First-principles data

orthorhombic Bi4O4Cl3Br (space group Amm2, #38) by PBE+D3 => computed direct band gap 2.525 eV
cubic ScAl3N4 (space group Pm-3m, #221) by r2SCAN => E_form -1.47 eV/atom
rutile SnO2, neutral H_i center, supercell of 24 atoms by PBE => largest atomic shift in the host crystal 0.351 Å
(11-20) trigonal Ga2AlN3 surface (space group P3m1, #156), 6.3 Å slab by PBEsol => surface energy γ 2.08 J/m²
(110) zinc-blende FeN surface (space group F-43m, #216), 9.0 Å slab by PBE (remark: doubtful) => DOS near E_F (about ±0.2 eV) 0.677 states/eV per atom
germanane (GeH) (space group P-3m1, #164), freestanding sheet, 2-layer by r2SCAN+rVV10 => hole effective mass (harmonic mean over directions) 0.114 m0
monoclinic ScInSi2O7 (space group C2, #5) by SevenNet-0 (machine-learned potential) => bulk modulus B 150 GPa
monoclinic Si2GeO6 (space group C2, #5) by PBEsol (remark: doubtful) => hole effective mass (harmonic mean over directions) 3.356 m0
orthorhombic VGeSi (space group F222, #22) by PBEsol => DOS near E_F (about ±0.2 eV) 0.623 states/eV per atom
Sr2TiTaO6 (space group P4/mmm), neutral Ta interstitial, 30-atom cell by rSCAN => DOS near E_F (about ±0.4 eV) 0.255 states/eV per atom
hexagonal In2TeSe (space group P63mc, #186), freestanding sheet, 1-layer slab by PBEsol+D3 => hole effective mass (harmonic mean over directions) 0.219 m0
PbCdSnTe3 (space group P3m1), (11-20) surface, 8.8 Å film by AM05 (remark: doubtful: it includes the strain energy of another functional's geometry) => surface energy γ 0.24 J/m²